gaseous 2-C4F8, name: (E)-octafluoro-2-butene by ωB97X-D3(BJ) => E$_{ZPE}$ 1.289 eV
one added water molecule (whole or as two hydroxyls) in amorphous In-Zn oxide (In:Zn = 1:3), mean over sites beside voids, Fermi level at the conduction band minimum, against water vapour by HISS (remark: a learned potential made the glass; not checked against measurements, and a related check on crystals missed; without dispersion) => formation energy (charge 0, as two hydroxyls) -1.01 eV
the aqueous cleavage of the Si-C bond of SiF3-CH3 (a cluster model of a low-k organosilicate) by HF with H3O⁺, 3 further explicit waters, etchant at 1 mol/L, its parts already together, associative path by B3LYP-D4/C-PCM (remark: this method missed its lab check) => free energy difference at 25 °C between the two points that fix the ωB97M-V barrier (upper minus lower) 165.8 kJ/mol
amorphous InGaZnO4 of low density (4.75 g/cm³), O atom (bonded to 2 In, 1 Ga and 1 Zn; 3.32 Å from the defect) at interstitial H (charge -1; as a hydroxyl; nearest metals Zn at 2.6 Å, In at 2.7 Å, Ga at 2.7 Å, Zn at 2.8 Å and Ga at 2.9 Å) by DFT-r2SCAN (remark: not checked against measurements; a learned potential made the glass; metals trap two of the electrons, and in HSE06 such forms are almost never as stable as charge +1; includes a lasting rearrangement of the glass; without the cell's charged background, about 0.2 eV higher per unit of positive charge; with the core hole its sign may differ) => O 1s binding energy shift without final-state effects, relative to the O average in the defect-free film 0.40 eV, initial-state O 1s core-level binding energy shift relative to the same atom in the defect-free structure -0.54 eV